Simulation summary

HSE06-D3(BJ)//r2SCAN+rVV10 with a ωB97M-V cluster correction gives the reaction O-H* + InEt3 → O-InEt2* + C2H6 (first ligand exchange) on SiO2(101) (α-cristobalite, 4.9 single silanols/nm²) (lateral cell size 1.63 nm²) (remark: not checked against measurements) an E(pre-reaction complex) − E(surface) − E(gas-phase reactant) of -1.09 eV, a final-state energy with the by-product desorbed, referenced to the isolated reactants of -2.10 eV, an E(adsorbed products before desorption) − E(separated reactants) of -2.40 eV and a gaseous product desorption energy of 0.30 eV.